First-principles data

Formula & System & Theory & Remark & Result \\
\hline
otherwise clean Si0.5Ge0.5(001)-2×1, strained to the lattice of Si (−2.0%) & reaction SiCl2* → SiCl* + Cl* (decomposition of an adsorbed fragment; the group's Cl moves to a surface Ge atom that is bonded to its site) bridging neighbouring atoms of two dimers in one row (Si and Si), 2.36 nm² cell & transition-state theory on r2SCAN+rVV10 & this method missed its lab check on barriers; one random arrangement of the alloy; the reference surface relaxed to a lower form & log10(k/s⁻¹) at 400 °C 7.3; log10(k/s⁻¹) at 600 °C 8.5; log10(k/s⁻¹) at 800 °C 9.3; log10(k/s⁻¹) at 1000 °C 9.8 \\
Si(110):H (1 H per top Si) & etch step (*Si)(*SiH)2SiF + HF(g) + HF(g) → (*Si)(*SiH)SiF2 + *SiH2 + HF(g) (HF breaking the Si-Si chain bond, with a second HF as the proton's relay), 1.25 nm² cell & transition-state theory on RPBE//r2SCAN+rVV10 & r2SCAN+rVV10 missed its lab check on barriers; a lower path may exist & base-10 logarithm of the first-order rate constant in s⁻¹ for reaction of the adsorbed reactant at 25 °C -24.6; base-10 logarithm of the first-order rate constant in s⁻¹ for reaction of the adsorbed reactant at 250 °C -9.2 \\
OH-terminated amorphous SiO₂ (4.1 OH/nm²) & reaction O-H* + Si2Cl6 → O-Si(SiCl3)Cl2* + HCl (first ligand exchange; SiCl3 = trichlorosilyl), 1.45 nm² cell & transition-state theory on ωB97M-V//r2SCAN+rVV10 & r2SCAN+rVV10 missed its lab check on barriers; one patch of a glass that a learned potential made & log₁₀ of the first-order rate constant for reaction from the adsorbed state, in s⁻¹, at 300 °C 4.1; log₁₀ of the first-order rate constant for reaction from the adsorbed state, in s⁻¹, at 400 °C 5.2 \\